Calculated properties

BaMn2Bi2 (I4/mmm, no. 139), at p = 2 GPa by HSE06 -> volume per atom 29.2 Å^3/atom
Cd2Mg4S5Se (R3m, no. 160) by PBEsol -> lowest zone-centre optic mode frequency (negative when imaginary) 28.20 cm-1, average high-frequency dielectric constant 4.889, directionally averaged long-wavelength refractive index 2.211
AuZn2AlTe4 (I-42m, no. 121) by HSE06 (remark: without LO-TO splitting) -> top zone-centre optical mode 314 cm-1
LiCaAs (P-6m2, no. 187) by PET-OMat-S (machine-learned potential) -> elastic stiffness coefficient c44 15.73 GPa, Poisson's ratio from the Hill-averaged bulk and shear moduli 0.239, longitudinal acoustic velocity (polycrystalline average) 4.975 km s⁻¹, transverse wave speed cT in a polycrystalline solid 2.915 km s⁻¹, Debye temperature derived from elastic moduli 344.9 K
PbZnHg2S4 (I-42m, no. 121) by r2SCAN0 -> computed Eg 2.16 eV
CrMoNi8 (P4/m, no. 83) by SevenNet-l3i5 (machine-learned potential) -> VRH shear modulus G 72.65 GPa, Young's modulus (Voigt–Reuss–Hill average) 196.5 GPa, maximum phonon frequency at Γ (simulation cell) 275.6 cm-1, alloy formation enthalpy from the I4/m parent compounds MoNi4 and CrNi4 -8.154 meV per atom, Poisson's ratio from the Hill-averaged bulk and shear moduli 0.352, longitudinal acoustic velocity (polycrystalline average) 5.914 km s⁻¹
Ti4ZnInO2 (P-6m2), +1.2% biaxial strain in the (10-10) plane by HISS -> computed Eg 0.00 eV
Mg2GeSe4 (I-42m, no. 121) by PET-OMat-S (machine-learned potential) -> volume per atom 28.4 Å^3/atom